Computed values

Calculations on those unreacted Si-H bonds that were held in place (3 per cell) around the step N-H* + Hf(NEtMe)4 → N-Hf(NEtMe)3* + HNEtMe on Si(100)-(2×1), with one NH2 and one H on each dimer, and every NH2 on the same side of the row (1.2 nm² cell) with finite-field PBEsol (remark: not checked against measurements; the product may have lower forms; each bond is taken as a local mode) yield a total stretching-mode intensity I_IR after the reaction step (surface-normal field) of 33 km/mol. Calculations on those unreacted O-H bonds that were held in place (3 per cell) around the step O-H* + Si(nPr)(OMe)3 → O-Si(OMe)3* + C3H8 on α-cristobalite SiO2(101) surface with 4.9 single silanol groups per nm² (1.6 nm² surface cell) with finite-field PBEsol (remark: not checked against measurements; each bond is taken as a local mode) yield a total integrated IR intensity of their stretching bands before the step (out-of-plane polarization) of 14 km/mol.